Calculated properties

* Pt3Hf5Si8 in Pm, keeping the Ti5Pt3Si8 lattice: DFT (r2SCAN) average nearest-neighbor distance 2.470 Å, first-shell ⟨d⟩ at the Hf site 2.864 Å